First-principles data

MgZnSnO4 (space group P4122), neutral oxygen vacancy, O-rich | r²SCAN | formation energy: 4.75 eV
Ra3Y4O9 (space group R-3) | HSE | calculated band-gap energy: 4.64 eV
In4SnSe8 (space group R3m), start: HSE06 | GW (G0W0@HSE06) | calculated band-gap energy: 0.79 eV
LaIn5 (space group Immm) | r²SCAN+rVV10 | shear modulus of elasticity: 25 GPa | Young's modulus E: 65 GPa
V3N2 (space group R-3c), (11-23) slab | r²SCAN | molecular H2O adsorption energy (DFT, r2SCAN): -1.10 eV
Cu2ZnSnSe2S2 (space group Fmm2), (010) slab | r²SCAN+rVV10 (remark: may be polar) | E_surf: 0.61 J m-2
TaMoSe2S2 (space group P-6m2), (0001) slab | r²SCAN+D4 | E_surf: 0.16 J m-2
As2Te2Se (space group R-3m), P on Te's site | the study of a defect (r²SCAN+rVV10, against HSE06's band edges) | defect formation energy at mid-gap under the most favorable growth conditions: 0.33 eV
Mo3N2 (space group R-3m) | r²SCAN+rVV10 | shear modulus of elasticity: 157 GPa | Young's modulus E: 409 GPa
Ta11NbN12 (space group R32) | r²SCAN | formation energy: -1.34 eV atom⁻¹
Ni4CuZn3 (space group I4/mmm), (101) slab | RPBE (remark: on the Ni2CuZn side of (101), next to Cu and Ni) | RPBE energy of H2 fragments coadsorbed on neighboring sites: -1.07 eV
MgAl2Te4 (space group R-3m) | HSE | calculated band-gap energy: 1.38 eV
Zr6Sb2N (space group C2/m) | GGA-PBEsol | formation energy: -0.90 eV atom⁻¹
Hg2Cd3SeS4 (space group I-4m2), neutral Cd vacancy | r²SCAN+rVV10 | vacancy-induced change in total magnetic moment: 0.00 μ_B
Sr3Ag4Si4 (space group Immm) | r²SCAN | crystallographic density Dx: 5.34 g/cc | formation energy ΔEcp relative to the most competing phases: 82 meV atom⁻¹ | cohesive energy: 3.57 eV atom⁻¹ | density of states at the Fermi level: 0.41 per eV per atom
CaNiAl9 (space group P63/mmc) | r²SCAN | crystallographic density Dx: 2.93 g/cc | formation energy ΔEcp relative to the most competing phases: 2 meV atom⁻¹ | cohesive energy: 3.80 eV atom⁻¹ | density of states at the Fermi level: 0.29 per eV per atom